r²SCAN+rVV10 run on amorphous organosilicate dielectric (SiCOH) averaging 0.67 methyl groups per silicon atom (simulated as Si27C18O45H54), one NH3 molecule, in one cell's bottleneck (nearest atom of the empty glass 1.89 Å from its center), at the TS, where the tightest contact is H···H at 1.87 Å (remark: the glass is a bond-switching model; a lower path may be missing) finished: 7th highest harmonic eigenfrequency of the guest with the glass immobilised = 430 cm-1, 8th highest harmonic eigenfrequency of the guest with the glass immobilised = 320 cm-1, 9th highest harmonic eigenfrequency of the guest with the glass immobilised = 260 cm-1, 10th highest harmonic eigenfrequency of the guest with the glass immobilised = 220 cm-1, 11th highest harmonic eigenfrequency of the guest with the glass immobilised = 180 cm-1
r²SCAN+rVV10 run on Si-rich hydrogenated amorphous silicon nitride (a-SiN:H, 13 at.% H, Si52N56H16 supercell), one H2O molecule, at rest in the deepest energy well of a single cell, centered 2.32 Å from the closest atom of the undisturbed matrix, with a closest contact of 1.83 Å between H and N (remark: the glass is a bond-switching model; for the intact gas, which may also react with the glass) finished: highest harmonic normal-mode frequency of the gas species with the glass network fixed = 3720 cm-1, 2nd highest guest harmonic frequency in the frozen-host approximation = 3160 cm-1, 3rd highest harmonic vibrational wavenumber of the guest in the rigid glass = 1590 cm-1, 4th highest harmonic eigenfrequency of the guest with the glass immobilised = 940 cm-1, 5th highest harmonic eigenfrequency of the guest with the glass immobilised = 700 cm-1, 6th highest harmonic eigenfrequency of the guest with the glass immobilised = 450 cm-1
r²SCAN+rVV10 run on amorphous silicon oxycarbide with 9% C and no H (modelled as Si42C10O64), one Kr atom, at one cell's bottleneck, in a ring of 7 Si and 7 O atoms, centred 2.28 Å from the nearest atom of the undisturbed glass, closest contact Kr to O 2.65 Å, at the transition state (remark: the glass is a bond-switching model) finished: highest harmonic normal-mode frequency of the gas species with the glass network fixed = 190 cm-1, 2nd highest guest harmonic frequency in the frozen-host approximation = 130 cm-1
r²SCAN+rVV10 run on low-k organosilicate glass (SiCOH) with a 1:1 CH3:Si ratio (Si22C22O33H66 supercell), one N2 molecule, saddle-point configuration at one amorphous cell's bottleneck, nearest atom 1.54 Å from the bottleneck center in the gas-free matrix, minimum penetrant–matrix distance N–H 2.46 Å (remark: the glass is a bond-switching model; the gas only turns or shifts at the saddle; the top is approximate, as no saddle converged) finished: highest harmonic normal-mode frequency of the gas species with the glass network fixed = 2490 cm-1, 2nd highest guest harmonic frequency in the frozen-host approximation = 170 cm-1, 3rd highest harmonic vibrational wavenumber of the guest in the rigid glass = 160 cm-1, 4th highest harmonic eigenfrequency of the guest with the glass immobilised = 110 cm-1, 5th highest harmonic eigenfrequency of the guest with the glass immobilised = 90 cm-1
r²SCAN+rVV10 run on phosphosilicate glass with one P to eight Si (modelled as Si32P4O74), one NH3 molecule, at one cell's lowest site, centred 2.05 Å from the nearest atom of the undisturbed glass, closest contact N to Si 1.99 Å, at rest (remark: the glass is a bond-switching model) finished: 7th highest harmonic eigenfrequency of the guest with the glass immobilised = 890 cm-1, 8th highest harmonic eigenfrequency of the guest with the glass immobilised = 780 cm-1, 9th highest harmonic eigenfrequency of the guest with the glass immobilised = 420 cm-1, 10th highest harmonic eigenfrequency of the guest with the glass immobilised = 330 cm-1, 11th highest harmonic eigenfrequency of the guest with the glass immobilised = 220 cm-1, 12th highest harmonic eigenfrequency of the guest with the glass immobilised = 190 cm-1
r²SCAN+rVV10 run on amorphous organosilicate dielectric (SiCOH) averaging 0.33 methyl groups per silicon atom (simulated as Si30C10O55H30), one CO molecule, at rest in the deepest energy well of a single cell, centered 2.81 Å from the closest atom of the undisturbed matrix, with a closest contact of 2.87 Å between C and H (remark: the glass is a bond-switching model) finished: highest harmonic normal-mode frequency of the gas species with the glass network fixed = 2180 cm-1, 2nd highest guest harmonic frequency in the frozen-host approximation = 110 cm-1, 3rd highest harmonic vibrational wavenumber of the guest in the rigid glass = 90 cm-1, 4th highest harmonic eigenfrequency of the guest with the glass immobilised = 70 cm-1, 5th highest harmonic eigenfrequency of the guest with the glass immobilised = 50 cm-1, 6th highest harmonic eigenfrequency of the guest with the glass immobilised = 40 cm-1
r²SCAN+rVV10 run on a-SiOCN containing 11 at.% H (Si40O40N18C10H14 cell), one He atom, saddle point at the diffusion bottleneck in one simulation cell, ring of 7 Si + 2 N + 5 O, center 1.76 Å from the nearest unperturbed host atom, closest contact d(He–O) = 2.18 Å (remark: the glass is a bond-switching model) finished: highest harmonic normal-mode frequency of the gas species with the glass network fixed = 620 cm-1, 2nd highest guest harmonic frequency in the frozen-host approximation = 340 cm-1
r²SCAN+rVV10 run on amorphous SiOₓ with x = 1.5 (modelled as Si44O66), one H2 molecule, at one cell's lowest site, centred 3.05 Å from the nearest atom of the undisturbed glass, closest contact H to O 2.89 Å, at rest (remark: the glass is a bond-switching model) finished: highest harmonic normal-mode frequency of the gas species with the glass network fixed = 4350 cm-1, 2nd highest guest harmonic frequency in the frozen-host approximation = 240 cm-1, 3rd highest harmonic vibrational wavenumber of the guest in the rigid glass = 230 cm-1, 4th highest harmonic eigenfrequency of the guest with the glass immobilised = 190 cm-1, 5th highest harmonic eigenfrequency of the guest with the glass immobilised = 150 cm-1